crystal  space group  system  theory  remark  result
(010) MgIn3Sn2 surface  Cmmm, #65  14.3 Å film  DFT-HSE06  doubtful  mean density of states in a window of roughly ±0.2 eV centred on EF 0.438 states/eV per atom
(001) Au4Si surface  C2221, #20  3.9 Å film  HSE12s  -  mean density of states in a window of roughly ±0.2 eV centred on EF 0.205 states/eV per atom
Mg4In3Ga2  -  (110)-oriented slab, about 8 Å thick (on the ordered crystal's own axes), with Al for the outermost In  DFT-r2SCAN  -  mean density of states in a window of roughly ±0.2 eV centred on EF 0.284 states/eV per atom
Hf4ZnAlN2  P-6m2  (11-20) surface, 8.0 Å film  DFT-HSE06  -  mean density of states in a window of roughly ±0.2 eV centred on EF 0.400 states/eV per atom
CaPtAs  P-6m2  -  DFT (LDA)  -  mean density of states in a window of roughly ±0.2 eV centred on EF 0.524 states/eV per atom
OsOCl2  Immm, #71  free-standing 2D crystal, 2 layers  BEEF-vdW  -  mean density of states in a window of roughly ±0.2 eV centred on EF 0.226 states/eV per atom
(010) CaMn2Bi2 surface  P21/m, #11  8.1 Å film  DFT-HSE06  not the ground state  mean density of states in a window of roughly ±0.2 eV centred on EF 0.317 states/eV per atom; spin polarization near the Fermi level 39.42 %; largest atomic spin magnetic moment 4.465 μB
Sc2In3  P4/m  -  DFT-r2SCAN  -  mean density of states in a window of roughly ±0.2 eV centred on EF 0.646 states/eV per atom
(100) Pd7GaAs2 surface  I4/mmm, #139  5.9 Å film  r2SCAN+SOC  -  mean density of states in a window of roughly ±0.2 eV centred on EF 0.390 states/eV per atom
(100) Ba2IrO4 surface  I4/mmm, #139  8.0 Å film  HSE03  -  mean density of states in a window of roughly ±0.2 eV centred on EF 0.424 states/eV per atom
TiMo  Pmmn, #59  -  r2SCAN-L  -  mean density of states in a window of roughly ±0.2 eV centred on EF 0.956 states/eV per atom
(100) SrAuP surface  I-4m2, #119  8.6 Å film  DFT-HSE06  -  mean density of states in a window of roughly ±0.2 eV centred on EF 0.247 states/eV per atom
Ta2WMo2  Fmm2, #42  -  MS0  -  mean density of states in a window of roughly ±0.2 eV centred on EF 0.548 states/eV per atom
(100) WCoPt2 surface  I4/mmm, #139  7.5 Å film  HSE03  -  mean density of states in a window of roughly ±0.2 eV centred on EF 0.431 states/eV per atom; spin polarization near the Fermi level -19.08 %; largest atomic spin magnetic moment 2.105 μB
BaLa2Se3  P-3m1  (10-10) surface, 11.3 Å film  HSE12  -  mean density of states in a window of roughly ±0.2 eV centred on EF 0.346 states/eV per atom
(010) Fe5Ir surface  Cmmm, #65  8.6 Å film  DFT-HSE06  -  mean density of states in a window of roughly ±0.2 eV centred on EF 0.283 states/eV per atom; largest atomic spin magnetic moment 3.445 μB